Calculated properties

When KPo4Te3 (space group Pm-3m, no. 221) is calculated with r2SCAN+rVV10, the calculated density is 7.41 g/cm³, the energy relative to competing phases is 57 meV per atom, the cohesive energy (E_coh) is 2.49 eV atom⁻¹ and the DOS at EF is 0.46 per eV per atom.
When NaTeO3 (space group R3, no. 146) is calculated with r2SCAN, the calculated density is 5.24 g/cm³, the energy relative to competing phases is 104 meV per atom and the cohesive energy (E_coh) is 3.69 eV atom⁻¹.
When CdGeTe2 (space group P3m1, no. 156) is calculated with r2SCAN+rVV10, the calculated density is 5.94 g/cm³, the energy relative to competing phases is 74 meV per atom and the cohesive energy (E_coh) is 2.82 eV atom⁻¹.
When RbWSbO6 (space group Ima2, no. 46) is calculated with r2SCAN, the calculated density is 5.93 g/cm³, the energy relative to competing phases is -38 meV per atom and the cohesive energy (E_coh) is 5.23 eV atom⁻¹.
When TmFe6Al6 (space group Immm, no. 71) is calculated with r2SCAN, the calculated density is 6.07 g/cm³, the energy relative to competing phases is -8 meV per atom and the DOS at EF is 0.46 per eV per atom.
When InGa12AlN14 (space group R3, no. 146) is calculated with r2SCAN, the calculated density is 6.02 g/cm³, the energy relative to competing phases is 23 meV per atom and the cohesive energy (E_coh) is 4.49 eV atom⁻¹.
When Ag2MgSiTe4 (space group Pc) is calculated with r2SCAN, the calculated density is 5.16 g/cm³, the energy relative to competing phases is 3 meV per atom and the cohesive energy (E_coh) is 3.00 eV atom⁻¹.
We ran r2SCAN on Ir2B (space group Pnnm, no. 58) and found that its calculated density is 17.91 g/cm³, its cohesive energy (E_coh) is 6.85 eV atom⁻¹ and its DOS at EF is 0.606 per eV per atom.
When K2TaNbO4 (space group P-6m2, no. 187) is calculated with r2SCAN, the calculated density is 6.87 g/cm³, the energy relative to competing phases is 121 meV per atom and the cohesive energy (E_coh) is 5.72 eV atom⁻¹.
When LiGeS2 (space group R-3m, no. 166) is calculated with r2SCAN, the calculated density is 3.51 g/cm³, the energy relative to competing phases is 159 meV per atom, the cohesive energy (E_coh) is 3.53 eV atom⁻¹ and the DOS at EF is 0.31 per eV per atom.
We ran r2SCAN on ScNb2N3 (space group R-3m, no. 166) and found that its calculated density is 7.03 g/cm³, its energy relative to competing phases is 14 meV per atom, its cohesive energy (E_coh) is 6.89 eV atom⁻¹ and its DOS at EF is 0.02 per eV per atom.
When La4Os6O19 (space group I23, no. 197) is calculated with r2SCAN, the calculated density is 8.97 g/cm³, the energy relative to competing phases is -27 meV per atom, the cohesive energy (E_coh) is 6.18 eV atom⁻¹ and the DOS at EF is 0.03 per eV per atom.
When KCdWTe2Cl3 (space group P3, no. 143) is calculated with r2SCAN+rVV10, the calculated density is 5.26 g/cm³ and the cohesive energy (E_coh) is 3.54 eV atom⁻¹.
When VBO4 (space group P2/c, no. 13) is calculated with r2SCAN, the calculated density is 2.94 g/cm³, the energy relative to competing phases is 8 meV per atom and the cohesive energy (E_coh) is 6.17 eV atom⁻¹.
When Ca2Dy2Ti2TaNbO8N4 (space group P1, no. 1) is calculated with r2SCAN, the calculated density is 6.72 g/cm³ and the energy relative to competing phases is 49 meV per atom.
We ran r2SCAN on Zn2HfTiN4 (space group Pc) and found that its calculated density is 7.54 g/cm³ and its cohesive energy (E_coh) is 5.23 eV atom⁻¹.